First-principles data

Task: estimate the r2SCAN+U result for monoclinic BaFeF₅ (P2₁/c).
Answer: E_hull 0.0 meV atom⁻¹ and calculated density 4.46 g/cm^3
Experimentally, BaFeF5 (phase not stated) has a density of 4.31 g/cm³ (298 K, given as specific gravity).

Task: estimate the r2SCAN result for tetragonal Mg₂ZnWN₄ (I4̄2m).
Answer: theoretical smallest direct gap 2.89 eV and theoretical E_gap with SO coupling 2.40 eV

Task: estimate the r2SCAN+rVV10 result for monoclinic Tl₅AcS₄ (C2/m).
Answer: electric field gradient V_zz at Ac 9.22 ×10²¹ V/m² and electric field gradient asymmetry η at the actinium nucleus 0.38

Task: estimate the HSE06 result for NaTl3MnCl6 (R-3c).
Answer: theoretical E_g 4.51 eV